Simulation summary

TaZrC (P3m1) was studied in DFT-HSE06, where its formation energy from the elements equals -0.68 eV/atom.